DFT results

At the r²SCAN level, SrW2Si2C (P4/mmm) shows a CIE 1976 lightness of 77, a CIELAB a* of -2, a CIELAB b* of 5 and a colour coordinate C* (CIELAB) of 5. According to r²SCAN+U, AlNi2YSr2O7 (Ima2, orthorhombic) has an unsigned quadrupole coupling constant (QCC) of Al of 9.82 MHz and a frequency of the uppermost Al NQR line of 2.90 MHz. At the r²SCAN+U level, Mn2Bi3O7 (Cm, monoclinic) shows an electron effective mass at 12° from the normal to the bc plane of 0.66 m_e, an electron mass 12° off the c-axis of 1.1 m_e and an electron mass parallel to the b-axis of 6.7 m_e. According to r²SCAN, Ba6Rh2PdAg (R3) has a bulk modulus K of 24 GPa. According to r²SCAN, InLi2AsS4 (Imma, orthorhombic) has an electron effective mass along the c axis of 0.46 m_e, an electron mass parallel to the b-axis of 0.56 m_e and an effective electron mass in the a direction of 0.67 m_e. According to r²SCAN with spin–orbit coupling, GaScS3 (Pnma, orthorhombic) has a VB spin splitting of 0.00 meV, a valence-band spin-splitting constant of 0.00 eV Å, a spin-splitting energy ΔE (CB) of 0.00 meV and a spin-splitting strength α in the conduction band of 0.00 eV Å. At the r²SCAN level, Sc2ZrGa2 (P4/mbm) shows an unscreened plasma frequency of 3.75 eV, an rms band velocity at the Fermi level of 3.68 ×10⁵ m/s, a figure of merit ρ_0λ of 14.0 ×10⁻¹⁶ Ω m², a min. plasma freq. of 2.46 eV, a Drude plasma energy (maximum over directions) of 5.48 eV and a product of bulk resistivity and mean free path (ρ_0λ) along the optimal axis of 7.15 ×10⁻¹⁶ Ω m². At the r²SCAN level, CaRb2P2O6 (R-3m, rhombohedral) shows a ΔE(VB1–VB2) of 0.60 eV.